DFT results

F4 Hg1 Tl4 (I4/m, no. 87) by r²SCAN+rVV10 -> nearest neighbours (Tl–F) 2.47 Å, nearest neighbours (Hg–F) 3.17 Å
Sc1 Zr2 (C2/m, no. 12) by r2SCAN meta-GGA -> nearest neighbours (Sc–Sc) 3.10 Å, nearest neighbours (Zr–Zr) 3.16 Å